DFT results

At the PBEsol level, MgIrRuCoC (space group Pmmm) (1 + 1 superlattice) shows a bulk modulus B0 of 244 GPa.

At the PBEsol level, triclinic PdNiCo2Si4 (space group P1, no. 1) (superlattice, 1/1 stacking) shows a ΔEf of -0.6 eV atom⁻¹.

At the PBEsol level, Hf2Zr2CuZnGa2 (space group R3m) (4 + 4 superlattice) shows a cell volume per atom of 17 Å³/atom.

According to PET-MAD-S 1.6 (machine-learned potential), Pb2SeS (space group P4/nmm) (2 + 2 superlattice) has a cell volume per atom of 28 Å³/atom.

According to r2SCAN, ZrCu2Ag3 (space group Imm2) has a cell volume per atom of 16 Å³/atom.

At the r2SCAN level, cubic ordered CaSi0.5Ge0.5O3 (space group Fm-3m, no. 225) (superlattice, 1/1 stacking) shows a ΔEf of -2.8 eV atom⁻¹.

At the r2SCAN level, MgP2 (space group I4122) shows an effective mass of electrons of 0.22 m0.

At the HSE06 level, rhombohedral Sn2Cr3V3 (space group R-3, no. 148) (superlattice, 2/2 stacking) shows a cell volume per atom of 14 Å³/atom.

At the SOGGA level, Sc2C (space group P-3m1) shows a cell volume per atom of 18 Å³/atom.

At the SG4 level, tetragonal MgAs2 (space group I4122, no. 98) shows an elastic constant C33 of 86.75 GPa, an elastic constant C44 of 20.52 GPa and a VRH Poisson's ratio of 0.349.

At the PET-MAD-S 1.6 (machine-learned potential) level, orthorhombic AgKCsF5 (space group Pmmm, no. 47) (superlattice, 3/3 stacking) shows a cell volume per atom of 20 Å³/atom.

At the LDA level, NbIrCo2 (space group Ama2) shows a magnetization M of 0.0 μB/atom.

At the MACE-MPA-0 (machine-learned potential) level, tetragonal InHg2LiS4 (space group I-4, no. 82) shows a bulk modulus B0 of 40 GPa.

At the PBEsol level, rhombohedral GdKSe2 (space group R-3m, no. 166) shows a ΔEf of -1.8 eV atom⁻¹.

At the MACE-MPA-0 (machine-learned potential) level, Ga2B2P3Sb (space group P3m1) shows a ΔEf of 0.0 eV atom⁻¹.

According to PET-MAD-S 1.6 (machine-learned potential), Hf4CN2 (space group I-4m2) has an elastic constant C44 of 132.4 GPa, a VRH Poisson's ratio of 0.195, a polycrystalline P-wave velocity of 5.409 km s⁻¹, a transverse sound velocity vt of the polycrystalline aggregate of 3.330 km s⁻¹ and a Debye temperature (elastic) of 459.3 K.